DFT results

At the LAK on r²SCAN geometries level, the 24 In atoms in amorphous InGaZnO_x (In/Ga/Zn molar ratio 2/1/3) (defect-free, quenched sample 6) (remark: such values missed their lab check, which had only other elements; a learned potential made the glass) shows a mean abs(C_Q) of In-115 over all sites of 203 MHz, a magnitude of the ¹¹⁵In quadrupole coupling constant C_Q averaged over the 7 atoms with 5 O nearest neighbors of 221 MHz and a magnitude of the ¹¹⁵In quadrupole coupling constant C_Q averaged over the 16 atoms with 6 O nearest neighbors of 186 MHz.
At the r²SCAN with semicore states level, the 72 In atoms in amorphous In2O3 (defect-free, quenched sample 5) (remark: such values missed their lab check, which had only other elements; a learned potential made the glass) shows a mean abs(C_Q) of In-115 over all sites of 210 MHz, a magnitude of the ¹¹⁵In quadrupole coupling constant C_Q averaged over the 24 atoms with 5 O nearest neighbors of 224 MHz and a magnitude of the ¹¹⁵In quadrupole coupling constant C_Q averaged over the 46 atoms with 6 O nearest neighbors of 200 MHz.